Ba2SrSn3O9 [P4/mmm], (001) biaxial strain, ε = -3% by PBEsol → energy relative to the unstrained structure 28.96 meV per atom, mean in-plane stress (negative in compression) -11.62 GPa
wurtzite boron phosphide [P63mc] by PBEsol+D3(BJ) → formation energy per atom -0.44 eV atom⁻¹; vs experiment: BP (cubic, F-43m): formation enthalpy -115.5 kJ/mol (298 K)
BaSrHf2O6 [P4/mmm] by revPBE → computed lowest direct bandgap 3.977 eV
HfTaO4 [P21/c] by PBE (remark: doubtful) → near-Fermi-level density of states (DOS, window half-width ≈ 0.4 eV) 0.469 states/eV per atom
LiGaSiO4 [C2/m], at 8 GPa by r2SCAN (remark: doubtful) → directionally averaged hole effective mass (harmonic mean) 1.684 m_0
Cr2Cu2C [P4/mmm] by PET-OMat-S (machine-learned potential) (remark: not the ground state; without LO-TO splitting) → highest-frequency Γ mode without LO–TO splitting 625 cm⁻¹
Li6NCl3 [I4/m] by HSE06@PBE → computed VBM–CBM gap 3.62 eV
Sc3GaC [Pm-3m] by r2SCAN → formation energy per atom -0.82 eV atom⁻¹